Calculated properties

According to r²SCAN+U, Lu16Cu15FeO48 (P1) has a volume of 10.8 Å³ per atom.
According to DFT-r2SCAN, Ni3Pt (Pmmm) has a volume of 11.9 Å³ per atom.
According to DFT-r2SCAN, PtSi15C16 (I-42m) has a volume of 10.5 Å³ per atom.
At the r²SCAN+rVV10 level, Rb3As2Cl9 (Pnma) shows a volume of 27.4 Å³ per atom.